First-principles data

1. monoclinic Al2O3 (P21/c), (010) face, 12.0 Å slab: mBEEF (remark: doubtful: it includes the strain energy of another functional's geometry) γ_surf 1.17 J/m²; vs expt.: Al2O3 (phase not stated): mean surface energy = 0.905 J/m² (polycrystal)
2. TaNb2Al9 (C2/m): r2SCAN average DOS within approximately ±0.4 eV of the Fermi level 0.157 states/eV per atom
3. V3Ni2 (I4/mmm), (001) surface, 9.5 Å film: vdW-DF (remark: doubtful: it includes the strain energy of another functional's geometry) γ_surf 3.00 J/m²
4. CaCu2SiS4 (I-42m), Pd substituting for Cu, 1 in 8: LDA M_tot per cell 0.999 μ_B, maximum site-projected spin moment 0.387 μ_B
5. tolovkite (IrSbS) (P213), (001) face, 6.0 Å slab: r²SCAN+rVV10 electron affinity 4.54 eV
6. Cs3IrF6 (C2/m): HSE03 calculated widest DOS gap near the Fermi level E_F 4.394 eV, calculated energy separation between the highest filled and lowest empty states 4.394 eV
7. Ti (P6/mmm), (10-11) surface, 11.4 Å film: PBEsol γ_surf 2.21 J/m²; vs expt.: Ti (P63/mmc): mean surface energy = 1.7 J/m²
8. tetragonal Ni5ZrSc4 (P4/mmm), (101) face, 12.2 Å slab: HSE06 calculated band gap 0.00 eV
9. Ca2Ni2Ga3 (C2/m), (100) surface, 8.9 Å film: r2SCAN average DOS within approximately ±0.2 eV of the Fermi level 0.624 states/eV per atom
10. SrHfPt (P4/nmm), (100) surface, 9.3 Å film: PBEsol vacuum work function 3.15 eV
11. orthorhombic Sn2Au3Mg8 (Cmmm): TM average DOS within approximately ±0.4 eV of the Fermi level 0.310 states/eV per atom
12. orthorhombic HgCd2O3 (Imm2), (010) face, 21.7 Å slab: r2SCAN ionization potential 5.76 eV
13. rock salt LiI, (110) face, 10.5 Å slab: evGW0@r²SCAN calculated band gap 6.27 eV; vs expt.: bulk LiI (Fm-3m): band gap = 6.0 eV
14. rhombohedral IrCaSr3O6 (R-3c), nitrogen substituting for oxygen, 1 out of 24: r²SCAN+D3(BJ)-ATM (remark: doubtful: the cells may differ in a second way, such as a distortion that only some of them made, so their differences needn't come from the stated change) ΔE_sub 3.58 eV
15. Ti2PdS6 (P-1): PET-OMAD-S+D3(BJ) (machine-learned potential) enthalpy of formation -1.05 eV/atom
16. tetragonal BeK2GeTe4 (I-4), neutral tellurium-site vacancy, supercell size: 32 atoms, reference: pure elements: vdW-DF-cx (remark: doubtful: it includes the strain energy of another functional's geometry) defect formation energy 1.06 eV
17. Ga5Al3P5As3 (Pm), neutral Ga-on-As antisite (site 1 of 3), 32-atom cell: HLE17 (remark: doubtful: the moment doesn't fit the electron count, so bands are partly filled on this k-mesh) M_tot per cell 0.664 μ_B, maximum site-projected spin moment 0.122 μ_B
18. Cu2ZnSiS4 (Pmn21), Re substituting for Si, 1 in 4: r²SCAN+D3(BJ) M_tot per cell 1 μ_B, maximum site-projected spin moment 0.481 μ_B
19. VGeSb (P4/nmm), (100) surface, 7.2 Å film: PBEsol magnetization M 0.31 μB/atom
20. monoclinic Tl3SbAs2Te6 (C2/m): PBEsol (remark: doubtful: it relaxed to a cell whose proportions differ from the given one's by over 8%) cell volume per atom 30.4 Å3/atom
21. HgGaTeI, sheet: SCAN+rVV10 (remark: doubtful) ionization potential 5.67 eV
22. triclinic Pt7Sc3Si4 (P-1), zirconium substituting for scandium (16-fold site), 1 out of 6: HSE06 average DOS within approximately ±0.4 eV of the Fermi level 0.359 states/eV per atom
23. monoclinic ordered GaAs0.4Sb0.6 (Cm), neutral arsenic-site vacancy (site 1 of 2), 30 atoms per supercell: HSE06 calculated widest DOS gap near the Fermi level E_F 0.276 eV, calculated energy separation between the highest filled and lowest empty states 0.000 eV
24. delafossite YCuO2 (R-3m), Pb substituting for Y, 1 in 7: r2SCAN M_tot per cell 1 μ_B, maximum site-projected spin moment 0.111 μ_B